According to r2SCAN, LiRh2Si2 (space group P4/mbm, #127) (face: (2 1 1), rich: Si) has an E_surf of the energetically preferred (211) termination in the Si-rich limit of 1.21 J/m2.